r2SCAN with hybrid band edges gives amorphous Al0.5Si0.5O1.07N0.46 on GaN (remark: a learned potential made the glass; this method failed a lab check: barrier for electrons) an electron barrier of 2.84 eV.
r2SCAN+rVV10 with HSE06 band edges gives face-centered cubic Pd(100) deposited on cubic K2PtCl6(100), lattice match 4 (remark: this method failed a lab check: a barrier's change between two metals on one substrate) an electron barrier of 0.958 eV and a hole barrier of 1.97 eV.
r2SCAN+rVV10 with HSE06 band edges predicts that Re (0001) deposited on baddeleyite-type ZrO$_{2}$ ($\bar{1}$11) has an electron barrier of 1.63 eV.
r2SCAN+rVV10 with HSE06 band edges predicts that Fm-3m LaS(100) on Cmcm La3TaO7(001) (remark: this method failed a lab check: a barrier's change between two metals on one substrate) has an electron barrier of 0.623 eV and a hole barrier of 4.30 eV.
r2SCAN+rVV10 with HSE06 band edges predicts that the Al (110)/1L-antimonene contact (remark: this method failed a lab check: a barrier's change between two contacts, against spectra) has an electron barrier of 0.724 eV and a hole barrier of 0.745 eV.
r2SCAN+rVV10 with HSE06 band edges gives a film of fcc Ag (110) on double perovskite Ca$_{3}$WO$_{6}$ (10$\bar{1}$), fit 2 (remark: this method failed a lab check: a barrier's change between two metals on one substrate) an electron barrier of 1.17 eV and a hole barrier of 3.45 eV.
r2SCAN+rVV10 with HSE06 band edges gives a film of tetragonal TiAl (110) on InSe (0001) (P6$_{3}$/mmc) (remark: this method failed a lab check: a barrier's change between two metals on one substrate) an electron barrier of 0.457 eV and a hole barrier of 0.664 eV.
r2SCAN+rVV10 with HSE06 band edges predicts that a film of TiSi$_{2}$ (021) (Cmcm) on cubic HfO$_{2}$ (110) (remark: this method failed a lab check: a barrier's change between two metals on one substrate) has an electron barrier of 1.42 eV and a hole barrier of 4.01 eV.
r2SCAN+rVV10 with HSE06 band edges gives a film of MAX-phase Ti$_{2}$AlN (0001) on rhombohedral InSe (0001) (remark: this method failed a lab check: a barrier's change between two metals on one substrate) an electron barrier of 0.543 eV and a hole barrier of 0.580 eV.
r2SCAN+rVV10 with HSE06 band edges predicts that a film of fcc Cu (110) on cubic ZrO$_{2}$ (110), fit 4 (remark: this method failed a lab check: a barrier's change between two metals on one substrate) has an electron barrier of 1.61 eV and a hole barrier of 3.38 eV. As measured, Cu on ZrO2 has a Schottky barrier for electrons of 3.25 eV (ALD film on (100) Si, internal photoemission).
r2SCAN+rVV10 with HSE06 band edges predicts that a film of body-centered tetragonal In (101) on orthorhombic ThSe$_{2}$ (001) (remark: this method failed a lab check: a barrier's change between two metals on one substrate) has an electron barrier of 0.253 eV and a hole barrier of 0.798 eV.
r2SCAN with HSE06 band edges gives YAs on top of GaSb (110) (remark: this method failed a lab check: a barrier's change between two contacts on one III–V crystal; this method failed a lab check: a barrier's change between two nitrides or other such compounds on Si or Ge) an electron barrier of 0.427 eV and a hole barrier of 0.110 eV.
r2SCAN+rVV10 with HSE06 band edges gives Pm-3m YPt3(110) on Fm-3m YN(100) (remark: this method failed a lab check: a barrier's change between two metals on one substrate) an electron barrier of -0.0477 eV and a hole barrier of 1.11 eV.
r2SCAN with HSE06 band edges predicts that TiSi on top of Si (001) (remark: this method failed a lab check: a barrier's change on adding atoms) has an electron barrier of 0.469 eV and a hole barrier of 0.650 eV.
r2SCAN+rVV10 with HSE06 band edges gives a film of fcc Cu (110) on rhombohedral RhF$_{3}$ (10$\bar{1}$4) (remark: this method failed a lab check: a barrier's change between two metals on one substrate) an electron barrier of 1.65 eV and a hole barrier of 1.56 eV.
r2SCAN+rVV10 with HSE06 band edges gives a film of fcc Au (111) on wolframite InNbO$_{4}$ (010) (remark: this method failed a lab check: a barrier's change between two metals on one substrate) an electron barrier of 2.06 eV and a hole barrier of 2.81 eV.